Calculated properties

| compound | symmetry | case | measured | theory | remark | work function [eV] |
|---|---|---|---|---|---|---|
| SrCaNi3 (11-20) surface | #156 | film 6.0 angstroms in thickness | - | r2SCAN meta-GGA | - | 3.04 |
| WCr (110) surface | #221 | film 6.4 angstroms in thickness | - | r2SCAN meta-GGA | - | 4.89 |
| Hf5MoN6 (10-10) surface | #189 | film 4.6 angstroms in thickness | - | HSE06 hybrid DFT | - | 3.74 |
| ScNbP (110) surface | #62 | film 9.4 angstroms in thickness | - | GGA-PBEsol | - | 3.63 |
| HfNbAu | P4/nmm | (100) surface, 8.5 Å film | - | HSE06 hybrid DFT | - | 3.72 |
| V5Al2 (001) surface | #12 | film 6.6 angstroms in thickness | - | r2SCAN meta-GGA | - | 3.48 |
| Se (010) surface | #63 | film 7.8 angstroms in thickness | Se (phase not stated): work function 5.9 eV (clean surface in vacuum) | PBEsol+D3(BJ) | - | 4.96 |
| IrAu2Zn5 (100) surface | #139 | film 8.0 angstroms in thickness | - | r2SCAN+SOC | doubtful: the cells may differ in a second way, such as a distortion that only some of them made, so their differences needn't come from the stated change | 4.22 |
| ScPd4Au (100) surface | #65 | film 8.0 angstroms in thickness | - | GGA-PBEsol | - | 4.67 |
| HfAgZn | P-62m | (10-10) surface, 20.1 Å film | - | HSE12s | - | 4.12 |
| TiV5 (100) surface | #65 | film 8.6 angstroms in thickness | - | HSEsol | - | 5.00 |
| ReO3 (10-10) surface | #191 | film 9.3 angstroms in thickness | ReO3 (Pm-3m): work function 6.75 eV (film, polycrystalline) | vdW-DF-cx | - | 6.52 |
| MgNb2S4 (001) surface | #58 | film 5.0 angstroms in thickness | - | GGA-PBEsol | - | 4.53 |
| Sc4Ru3Si (110) surface | #123 | film 11.4 angstroms in thickness | - | SG4 | - | 4.08 |
| LaY4 | R-3m | (0001) surface, 14.4 Å film | - | r2SCAN meta-GGA | - | 3.24 |
| In2AlSb3 (010) surface | #59 | film 11.7 angstroms in thickness | - | r2SCAN-L | - | 4.11 |